Calculated properties

When Al2Se5 (I4/m) is calculated with HSE06, the computed Eg is 2.38 eV.

We ran HSE06 on GeSi11 (P-4m2) and found that its computed Eg is 1.13 eV.

We ran CAM-B3LYP+SOC on Al4PAsSb2 (R3m) and found that its computed Eg is 3.61 eV.

We ran HSE06 on LaYV2O8 (I-4m2) (at 3 GPa) and found that its computed Eg is 4.63 eV.

When RbPtO6Br (P312) (fixed RbPtO6I cell) is calculated with GGA-PBEsol, the computed Eg is 0.80 eV.

We ran PBEsol+DMFT on Pd2CuZn (P-1) and found that its computed Eg is 0.00 eV.

When WAgGa2 (P4/mmm) is calculated with HSE06, the computed Eg is 0.00 eV.

When BiAuOSe (Cmme) (fixed YAuOSe cell) is calculated with HSE06, the computed Eg is 0.27 eV.

When Rb4SiCN4 (C2/m) (on the lattice of K4SiCN4) is calculated with SCAN0, the computed Eg is 3.58 eV.

When LaCuSnS3 (P21/m) (+1% biaxial strain in the (001) plane) is calculated with HSE06, the computed Eg is 1.97 eV.

We ran r²SCAN on Rh3AuZn2 (P4/mmm) and found that its computed Eg is 0.00 eV.

We ran sX-LDA on BaCaAu2Ag2 (P-3m1) (at 8 GPa) and found that its computed Eg is 0.00 eV.

We ran GGA-PBEsol on Zr2Ag3Ge (Pmm2) and found that its computed Eg is 0.00 eV.

We ran DD-RSH-CAM on AlWN3 (Ama2) and found that its computed Eg is 3.11 eV.

When AgHg2GaSe2S2 (Cm) is calculated with HISS, the computed Eg is 1.07 eV.

When La3AlO (Pm-3m) is calculated with sX-LDA, the computed Eg is 0.00 eV.

When Zr2MoMg (P4/mmm) is calculated with vdW-DF3-opt1, the computed Eg is 0.00 eV.

We ran HSE06 on BaSr3H4P4 (Imm2) and found that its computed Eg is 1.95 eV.

When AlB2P2As (I-4m2) (+2% biaxial strain in the (001) plane, other dimensions held) is calculated with SCAN, the computed Eg is 0.97 eV.

We ran GAM on LaYCo2Ge2Si4 (Amm2) and found that its computed Eg is 0.00 eV.

When stannite Cu2ZnGeS4 (I-42m) is calculated with SCAN, the computed Eg is 0.72 eV. In experiments on it, the band gap is 2.25 eV (stannite, 300 K, direct).

We ran GGA-PBEsol on SnGe (Cmc2_1) and found that its computed Eg is 0.00 eV.

When Cd3HgZn2S6 (P3m1) is calculated with HSE06, the computed Eg is 1.83 eV.

We ran HSE06 on Ba2Ag2SeTeF2 (P4mm) (ε_biax = +3% in the (100) plane, all other strains zero) and found that its computed Eg is 1.93 eV.